Simulation summary

tetragonal MoB, r²SCAN geometry by PBEsol + Boltzmann transport with a constant mean free path (remark: not checked against measurements) -> transverse Lorentz-force magnetoresistance Δρ/ρ (mean over three axes, B × MFP = 100 T nm) 1.3 %, transverse Lorentz-force magnetoresistance Δρ/ρ (mean over three axes, B × MFP = 1000 T nm) 40 %, three-axis-averaged longitudinal orbital magnetoresistance at Bλ = 100 T·nm 0.68 %, three-axis-averaged longitudinal orbital magnetoresistance at Bλ = 1000 T·nm 17 %
NiW2P3 (space group C2/m), r2SCAN-relaxed structure, b < c < a by r2SCAN with spin–orbit coupling + Boltzmann transport with a constant mean free path (remark: not checked against measurements) -> transverse Lorentz-force magnetoresistance Δρ/ρ (mean over three axes, B × MFP = 100 T nm) 1.9 %, transverse Lorentz-force magnetoresistance Δρ/ρ (mean over three axes, B × MFP = 1000 T nm) 64 %, three-axis-averaged longitudinal orbital magnetoresistance at Bλ = 100 T·nm 1.2 %, three-axis-averaged longitudinal orbital magnetoresistance at Bλ = 1000 T·nm 30 %